| formula | space group | functional | remark | energy relative to the composition-weighted average of Pd2CuSn4 and Au2CuSn4 in their R-3m forms [meV atom⁻¹] |
|---|---|---|---|---|
| PdAuCuSn4 | P2/m | HSE12s | doubtful: it includes the strain energy of another functional's geometry | -2.164 |